compound; space group; method; calculated band gap Eg [eV]
F6LiNaTe; P4_2nm, No. 102; DFT-r2SCAN; 4.5
BaMnMoO6; P312, No. 149; r2SCAN+U; 2.3